Computed values

crystal  space group  system  functional  result
trigonal Cl1 O6 Pt1 Rb1  P312  -  DFT (r2SCAN)  lattice constant a 4.896 Å; lattice constant c 6.347 Å; density 5.193 g/cm³; mean distance to the nearest neighbour 1.867 Å; shortest distance from Pt to its first shell of neighbours 1.985 Å; longest distance from Pt to its first shell of neighbours 1.985 Å
K2Zn2PAs  P-6m2  -  M06-SX  calculated band gap 1.32 eV
tetragonal Ag1 Al1 Mg2 Te4  I-42m  under an applied pressure of 1.5 GPa  DFT (PBEsol)  static dielectric constant 8.9
Y6AlGaSe4  C2/m  -  hybrid DFT (HSE06)  density of states within about 0.4 eV of the Fermi level 0.193 states/eV per atom
Sn2Si3  Imm2  -  PET-OMAD-S (machine-learned potential)  lowest optical phonon at the zone centre (negative if imaginary) 37.84 cm⁻¹
Pb3Sn3S4Se2  P3m1  -1% uniaxial strain along [0001]  DFT (PBEsol)  volume 25.4 Å³/atom
orthorhombic Ag1 Al4 Cu2  Cmmm  -  DFT (LDA)  volume 14.7 Å³/atom
tetragonal Ca1 S2 Sn1  P4/nmm  initial structure: P21/m  hybrid DFT (HSE06)  formation energy -1.30 eV/atom